First-principles data

Task: estimate the r2SCAN result for Nb3AgO8 in C2/c.
Answer: mean separation ⟨d⟩ between silver and its 6 closest neighbors 2.445 angstrom